Simulation summary

cubic LiNZn (F-43m), N vacancy (V_N) | the study of a defect in HSE06 (with r2SCAN's lattice and size correction) | depth of the deepest anion vacancy level from the nearest band edge (HSE06) 0.30 eV